According to RPBE//rev-vdW-DF2, the reaction Mo(acac)* → Mo(CH3C(O)CHC(CH2)O)* + H* on Mo(111) (acac: acetylacetonate) (remark: this method puts whole depositions too far uphill) has a reaction energy for separately adsorbed reactants and products of -0.37 eV.
At the r2SCAN+rVV10//rev-vdW-DF2 level, the surface reaction CH<sub>3</sub>CNHCH<sub>3</sub>_ads → CH<sub>3</sub>CNHCH<sub>2</sub>_ads + H_ads on single-crystal Ru(0001) (remark: not checked against measurements) shows a reaction energy for separately adsorbed reactants and products of -0.23 eV.